Computed values

Crystal  Space group  System  Functional  Remark  Result
alpha-quartz silicon dioxide  P3221, trigonal  F at the O position complexed with F at the O position, charge +1, spin 1/2, about C1 symmetry, nucleus: Si with 3 O at 1.59 to 1.60 Å, with the most spin  PBEsol on HSE06 geometries  this charge is never the stable one  spin density integrated over the atom's Voronoi cell 0.379 electrons
a-InGaZnO4 at a low density of 4.75 g/cm³  -  Ga atom (bonded to 4 O; 3.10 Å from the defect) at interstitial H (charge -1; as a hydroxyl; nearest metals Zn at 2.4 Å, In at 2.5 Å, Zn at 2.5 Å, Zn at 2.9 Å and Ga at 3.1 Å)  LAK on r2SCAN geometries  such values missed their lab check; a learned potential made the glass; metals trap two of the electrons, and in HSE06 such forms are almost never as stable as charge +1  quadrupole interaction constant C_Q of the ⁷¹Ga nucleus -22.5 MHz
a-InGaZnO (In:Ga:Zn = 4:1:1)  -  O atom (bonded to 2 In and 1 Ga; 3.75 Å from the defect) at interstitial H (charge +1; as a hydroxyl; nearest metals In at 2.6 Å, Zn at 2.6 Å, In at 2.7 Å, In at 2.8 Å and Ga at 3.2 Å)  LAK on r2SCAN geometries  such values missed their lab check; a learned potential made the glass  ¹⁷O C_Q 5.57 MHz
reaction Ru(PhEt)* → Ru* + PhEt* on Ru(10-15)  -  PhEt: ethylbenzene  optB88-vdW//rev-vdW-DF2  this method puts whole depositions too far uphill  Δ_rE for separately adsorbed species 0.21 eV
orthorhombic nickel monosilicide  Pnma, orthorhombic  suspended (100)-oriented film, 0.51 nm in thickness,, 8 atomic layers, both faces Si-terminated and cut 0.87 Å above the next Ni layer  r²SCAN  this method missed its lab check on elements' work functions  electron work function 4.97 eV
dissociation of C2F into CF and C in the gas phase  -  parent molecule: fluoroethynyl radical  B2GP-PLYP-D3(BJ)//ωB97X-D3(BJ)  not checked against measurements  bond strength (BDE, 0 K) 5.13 eV
gas-phase reaction Hf(MeCp)2(CH3)2 + SiH3OH → Hf(OSiH3)(MeCp)2(CH3) + CH4  -  second reactant: a molecular model of a lone silanol, in its smallest model; surface modeled: silica  r2SCAN-D4//ωB97X-D3(BJ)  not checked against measurements  H(TS) − H(separated reactants) at 298 K on the singlet (S = 0) surface 4.7 kJ mol⁻¹
reaction MoHCp(CO)3* → MoHCp(CO)2* + CO* on Mo(110)  -  -  RPBE//rev-vdW-DF2  this method puts whole depositions too far uphill  Δ_rE for separately adsorbed species -0.77 eV
gaseous Fe(CO)3(NMe3)⁻  -  doublet, anion of: tricarbonyl(trimethylamine)iron  ωB97X-D3(BJ)  -  maximum Hirshfeld spin on an individual carbonyl ligand -0.08; Hirshfeld spin population on the trimethylamine ligand 0.04
the reaction CH3C(O)2CHC(CH3)O* → CH3C(CH)O* + CH3C(O)O* on Cu(111)  -  -  rev-vdW-DF2  not checked against measurements  Δ_rE for separately adsorbed species -0.78 eV
reaction Al(CH3)3* + TaF5* → Al(CH3)3F* + TaF4* on the Al-terminated Al3Ta(110) surface  -  -  harmonic transition-state theory on RPBE//rev-vdW-DF2  further bonds break past the saddle  log10 of the forward rate constant in s⁻¹ at 200 °C, per site at unit coverages -2.7; log10 of the forward rate constant in s⁻¹ at 300 °C, per site at unit coverages 0.3; log10 of the forward rate constant in s⁻¹ at 400 °C, per site at unit coverages 2.4; log10 of the reverse rate coefficient in s⁻¹ per surface site at 300 °C, for unit coverages of the reacting species -6.3
aqueous reaction H3PO4 + Sc(OH)2(NHSc(OH)2(H2O))(H2O) → Sc(OH)2(OP(O)(OH)2)(H2O) + Sc(OH)2(NH2)(H2O)  -  undissociated molecules at 1 mol/L in pure water, no explicit solvent  DLPNO-CCSD(T)/CBS//B3LYP-D4 plus ωB97M-V/SMD solvation  checked against only a few measurements  change in Gibbs energy on reaction at 25 °C -107.6 kJ mol⁻¹
electron-induced fragmentation of a free Rh(NO) molecule into a singly charged rhodium cation, neutral NO and 2 outgoing electrons  -  -  r2SCAN-D4//ωB97X-D3(BJ)  not checked against measurements; an atom's spin-orbit lowering may be too small  thermochemical threshold at 0 K 10.66 eV
aqueous species MoO3Cl2(H2O)²⁻  -  distorted octahedral, singlet  ωB97M-V/SMD//B3LYP-D4 with no outer waters  -  WBI of the Mo-Cl bond 0.32; min. WBI(Mo=O) 1.50; largest Mo=O Wiberg bond index 1.54; molybdenum–water Wiberg bond order (WBO) 0.16
Si dangling bond back-bonded to three C atoms near the Al2O3/4H-SiC(0001) interface  -  0.9 Å into the 4H-SiC from interface 1, the Si face, (0001), of 4H-SiC against Al2O3, total charge 0, reaction: Si• + H2 → Si-H + H  r²SCAN  one path at one site in one model; a doubtful saddle; no saddle lies above both ends; the H2 is bound to the site; the same calculation in HSE06 missed its lab check  E_TS relative to neutral DB + H2(g) 1.10 eV
reaction Cu(hfac)2* → Cu(CF3C(O)CC(CF3)O)(hfac)* + H* on Al-terminated θ-CuAl2(001) precovered with 3.8 C2H5 per nm²  -  1.83 nm² cell, hfac: hexafluoroacetylacetonate  harmonic transition-state theory on r2SCAN+rVV10//rev-vdW-DF2  the same calculation in rev-vdW-DF2 missed its lab check on clean surfaces' barriers; the surface itself rearranges; the barrier may be too high, as the path starts above the reactants' lowest state; the layer rearranges into a higher form than its reference, and a lower one may exist; may be too fast, as any rise to the separated fragments isn't counted  log10 k_fwd (s⁻¹) at 200 °C -7.4; log10 k_fwd (s⁻¹) at 300 °C -3.8; log10 k_fwd (s⁻¹) at 400 °C -1.2